DFT results

Task: estimate the PBEsol on HSE06 geometries result for an In substitutional in Si-I (charge 0, spin 1/2, about Cs symmetry, nucleus: Si with 4 Si at 2.35 to 2.36 Å, 3.71 Å from the atom with the most spin, mean of 2 alike) (remark: the cell is far too small for this state; the isotropic part lacks core polarization).
Answer: ²⁹Si isotropic hyperfine coupling constant -4.81 MHz and axial spin-dipolar term b of the ²⁹Si A-tensor (A∥ = a_iso + 2b) -3.09 MHz